Calculations on e + IrHF$_{2}$ → H + IrF$_{2}$+ + 2e (dissociative ionization, gas phase) with B2GP-PLYP-D3(BJ)//ωB97X-D3(BJ) (remark: not checked against measurements) yield a thermochemical threshold at 0 K of 13.28 eV.
With PBE0-D3(BJ)//ωB97X-D3(BJ), we obtain for ion-pair production in the gas phase (e + SiHCl$_{2}$Br → SiCl$_{2}$Br⁺ + H⁻ + e) (remark: not checked against measurements) a thermochemical threshold at 0 K of 10.90 eV.
With PBE0-D3(BJ)//ωB97X-D3(BJ), we obtain for the gas-phase dissociative ionization e⁻ + AlCl(SMe) → AlCl⁺ + SMe + 2 e⁻ (remark: not checked against measurements) a thermochemical threshold at 0 K of 11.02 eV.
Calculations on H⁻ production by DEA to gas-phase Nb(O)H$_{2}$ with Nb(O)H as the neutral fragment with r2SCAN-D4//ωB97X-D3(BJ) (remark: not checked against measurements) yield a thermochemical threshold at 0 K of 2.18 eV.